Simulation summary

Formula & System & Functional & Remark & Valence band maximum below the vacuum level [eV] \\
\hline
ZnTeMoO6 & nanosheet & GGA-PBEsol & - & 7.85 \\
ordered WSe1.5S0.5 & nanosheet & r²SCAN & doubtful & 5.61 \\
molybdenum diselenide & nanosheet, lattice fixed to that of MoS2 & GGA-PBE & - & 5.15 \\
chromium sulfide bromide & nanosheet, -2.4% in-plane uniaxial strain perpendicular to the shortest lattice vector & HSE & - & 6.96 \\
BiSb3Se6 & nanosheet & AM05 & - & 5.41 \\
Al2SeS & sheet & GGA-PBEsol & doubtful & 6.09 \\
tin disulfide & nanosheet, uniaxial Δa/a_0 = +2%, with a the shortest lattice vector & GGA-PBE & - & 6.85 \\
indium monoselenide & nanosheet & HSE06@PBE & - & 5.77 \\
GeSe & sheet, +1% uniaxial strain in its plane, at right angles to a shortest lattice vector & r²SCAN & - & 4.30 \\
GeAsSe & nanosheet & GGA-PBE & - & 5.66 \\
Sb2SeTe2 & nanosheet & HSEsol & doubtful: the step to a band edge, which was taken from another method's bands, may not hold here & 5.80 \\
ordered Zr0.5Ti0.5Se2 & nanosheet, both in-plane lattice constants changed by +1% & RPBE & - & 5.41 \\
SbInSe2Te & nanosheet, both in-plane lattice constants changed by +0.5% & HSE06@PBE & doubtful & 5.45 \\
arsenic telluride & nanosheet, uniaxial Δa/a_0 = +0.75%, with a the shortest lattice vector & PBEsol+D3(BJ) & - & 4.78 \\
AgP2BiS6 & nanosheet & PW91 & doubtful & 6.26 \\
Sb2S3 & sheet, on the lattice of Sb2Se3 & r²SCAN & - & 5.52 \\
indium monosulfide & nanosheet, both in-plane lattice constants changed by -0.5% & LDA & - & 5.93 \\
zirconium disulfide & nanosheet, uniaxial Δa/a_0 = +2%, with a the shortest lattice vector & r2SCAN+rVV10 & - & 6.80 \\
MoSSe & nanosheet & GGA-PBEsol & doubtful & 6.02 \\
ordered Cd0.75Zn0.25Br2 & nanosheet, lattice fixed to that of Cd3ZnCl8 & AM05 & - & 6.63 \\
Mo2SeTe3 & sheet, -0.5% uniaxial strain in its plane, at right angles to a shortest lattice vector & RPBE & doubtful & 4.72 \\
ordered GeS0.5Se0.5 & nanosheet & r²SCAN & - & 4.46 \\
Si3C5 & nanosheet, both in-plane lattice constants changed by +0.8% & HSE06@PBE & doubtful & 5.43 \\
WSSe & nanosheet & GGA-PBEsol & doubtful & 5.83 \\